Calculated properties

Crystal & Space group & Case & Functional & Remark & Result & observed \\
\hline
ordered CaMg$_{0.5}$Zn$_{1.5}$ & P6$_{3}$/mmc & neutral calcium vacancy, supercell size: 36 atoms & LDA & - & N(E) within ~0.4 eV of E$_{F}$ 0.555 states/eV per atom & - \\
NiB$_{4}$ (nickel boride) & R$\bar{3}$m & - & LDA & doubtful: it includes the strain energy of another functional's geometry & enthalpy of formation -0.1 eV/atom & - \\
In$_{5}$N$_{2}$AsSb$_{2}$ & Cm & (010) face, slab thickness = 6.0 Å & HSE & - & ionization potential (IP) 5.2 eV & - \\
CdI2-type palladium ditelluride & - & tellurium-site bromine, 1 out of 18 & r²SCAN & - & cell length a 4.060 Å; lattice constant c 5.274 Å; average nearest-neighbor distance at the 3-coordinate dopant site 2.779 Å; ΔV$_{atom}$/V$_{atom}$ 0.602 % & - \\
lutetium monosilicide & P2$_{1}$/m & - & PET-MAD-S 1.6 (machine-learned potential) & - & G$_{H}$ 67.59 GPa; E$_{Hill}$ 162.9 GPa; ν$_{VRH}$ 0.205; longitudinal wave speed c$_{L}$ in a polycrystal 4.612 km s⁻¹; transverse sound velocity v$_{t}$ of the polycrystalline aggregate 2.810 km s⁻¹; θ$_{D}$ from elastic constants 342.2 K & - \\
Fe3Sn & P63/mmc & - & PBEsol+SOC & - & N(E) within ~0.2 eV of E$_{F}$ 0.647 states/eV per atom; highest spin magnetic moment among all atomic sites 2.210 μ_B; largest magnitude of the atomic orbital moment μ$_{L}$ 0.058 μ_B & ordered moment 2.27 μB (D0_19, for Fe, 77 K) \\
PtIn2 & - & (101) film, about 11 Å thick, with Ga for the outermost In & r²SCAN & - & workfunction 4.5 eV & - \\
ordered Cd$_{0.5}$Zn$_{0.5}$O & Cm & neutral oxygen vacancy (site 7 of 8), 32-atom cell, chemical potentials of the pure elements & HSE & doubtful: it includes the strain energy of another functional's geometry & formation enthalpy 2.3 eV & - \\
ferroelectric lithium niobate & - & niobium-site calcium, 1 out of 8 & GGA-PBEsol & - & net spin magnetisation per cell 3 μ_B; highest spin magnetic moment among all atomic sites 0.472 μ_B & - \\
TiNiAl5 & P4/mmm & Pt substituting for Ni, 1 in 4 & r²SCAN & - & N(E) within ~0.4 eV of E$_{F}$ 0.436 states/eV per atom & - \\
Cd3ZnS4 & Pm & neutral S interstitial, 32-atom cell & r²SCAN & - & maximum change in position of a host atom 1.043 Å & - \\
ordered Ta$_{0.6}$Nb$_{0.4}$N & P$\bar{6}$m2 & neutral nitrogen vacancy (next to 3 Nb and 3 Ta), supercell size: 40 atoms & HSE & - & N(E) within ~0.4 eV of E$_{F}$ 0.134 states/eV per atom & - \\
Si$_{2}$CN$_{4}$ & Pc & silicon-site palladium, 1 out of 8 & r²SCAN & - & substitution energy E$_{sub}$ 7.8 eV & - \\
CuTeSeCl & P21/c & sheet, 2 layers & rVV10 & - & ionization potential (IP) 5.4 eV & - \\
intermetallic Pt$_{5}$PdCo$_{4}$Ni$_{2}$ & Imm2 & - & r²SCAN & doubtful: the run may have ended in a false, metastable or unconverged electronic or spin state & mean atomic volume 13 Å³ per atom & - \\
2H-silicon carbide & P6$_{3}$mc & silicon-site rhenium, 1 out of 36 & GGA-PBEsol & - & net spin magnetisation per cell 1 μ_B; highest spin magnetic moment among all atomic sites 0.460 μ_B & - \\
A15 Mo3Ge & Pm-3n & Zn substituting for Ge, 1 in 8 & SevenNet-l3i5 (machine-learned potential) & - & substitution energy E$_{sub}$ 0.6 eV & - \\
intermetallic Ta$_{6}$Co$_{7}$ & R$\bar{3}$m & (10$\bar{1}$1) face, slab thickness = 4.1 Å & EAM (force field) & - & γ$_{surf}$ 2.4 J/m² & - \\
intermetallic Ta$_{2}$W$_{2}$Mo & R$\bar{3}$m & - & LDA & doubtful: it includes the strain energy of another functional's geometry & enthalpy of formation -0.1 eV/atom & - \\
ZrTiC (zirconium titanium carbide) & C2/m & (110) face, slab thickness = 12.2 Å & SOGGA & - & γ$_{surf}$ 2.9 J/m² & - \\
PbBi$_{2}$S$_{4}$ (lead bismuth sulfide) & R$\bar{3}$m & nanosheet, layer count 2 & LDA & - & ionization potential (IP) 6.2 eV & - \\
SnHfSe3 & P21/m & sheet, 1 layer & rVV10 & - & electron affinity 4.8 eV & - \\
TaV$_{2}$W$_{2}$Si$_{10}$ (tantalum vanadium tungsten silicide) & I4/mmm & silicon-site germanium (next to 5 Si, 4 V and 1 W), Ge doping level: 10% & OFR2 & - & N(E) within ~0.4 eV of E$_{F}$ 0.281 states/eV per atom & - \\
intermetallic NiCu$_{5}$ & C2/m & (100) face, slab thickness = 15.0 Å & LDA & - & N(E) within ~0.2 eV of E$_{F}$ 0.458 states/eV per atom & - \\
Ag5Cu3 & I4mm & - & r²SCAN & - & cell length a 3.983 Å; lattice constant c 15.27 Å; D$_{calc}$ 10.01 g/cm3; average nearest-neighbor distance 2.668 Å; minimum atomic pair distance r$_{min}$ 2.570 Å & - \\
GaB3N4 & P-43m & - & r²SCAN & - & m$_{e}$* 0.49 m0 & - \\
CsCdAs (cesium cadmium arsenide) & P4/nmm & - & r2SCAN+rVV10 & - & mean atomic volume 31 Å³ per atom & - \\
Ga5Al3As4Sb4 & Cm & - & r²SCAN & - & cell length a 27.39 Å; lattice parameter b 4.184 Å; lattice constant c 7.242 Å & - \\
ZnInAsTe & R3m & (11-20) surface, 4.3 Å film & HSEsol+SOC & - & electron affinity 3.3 eV & - \\
Ti$_{15}$In$_{6}$Bi$_{2}$As (titanium indium bismuth arsenide) & Fmmm & - & GGA-PBEsol & - & enthalpy of formation -0.3 eV/atom & - \\
ordered In$_{0.75}$Ga$_{0.25}$P$_{0.25}$As$_{0.75}$ & P3m1 & (11$\bar{2}$0) face, slab thickness = 8.4 Å & HSE & - & average nearest-neighbor distance 2.518 Å; geometric slab thickness excluding atomic radii 7.030 Å; minimum atomic pair distance r$_{min}$ 2.414 Å & - \\
Sc$_{3}$LaH$_{4}$I$_{8}$ & Imm2 & - & rVV10 & doubtful & m$_{e}$* 1.49 m0 & - \\